DFT results

| Crystal | Space group | Functional | Wavelength of the reflectance dip [nm] | R at the reflectance dip [%] |
|---|---|---|---|---|
| LaMgPd₂Ga | No. 119 | r²SCAN | 460 | 41 |
| SrIrGe | P-6m2 | r²SCAN | 430 | 49 |